crystal, space group, system, functional, result
Ba2CuPtSb2, "P-6m2, No. 187", -1.5% biaxial strain in the (0001) plane, r²SCAN, density of states N(E) averaged over approximately EF ± 0.2 eV 0.357 states/eV per atom; ΔE vs. the undeformed cell 6.813 meV atom⁻¹; avg. in-plane stress (+ = tension) -2.498 GPa
TaAu6Ag, C2/m, -, optPBE-vdW, density of states N(E) averaged over approximately EF ± 0.2 eV 0.392 states/eV per atom